{"formula": "Ru5Si3", "sg": "Pbam, no. 55", "case": "biaxially strained by +0.8% in the (001) plane", "xc": "PBEsol", "a-axis length [angstrom]": 5.249, "lattice constant b [angstrom]": 9.846, "c lattice constant [angstrom]": 3.984, "mass density [g/cc]": 9.508, "mean NN distance [angstrom]": 2.424, "min. Si–1NN distance [angstrom]": 2.381}
{"formula": "LiBiO3", "sg": "R-3c, no. 167", "xc": "r2SCAN", "a-axis length [angstrom]": 5.371, "c lattice constant [angstrom]": 14.25, "mass density [g/cc]": 7.390, "mean NN distance [angstrom]": 1.945, "min. Li–1NN distance [angstrom]": 1.906, "largest Li–ligand distance in the first coordination shell [angstrom]": 1.906}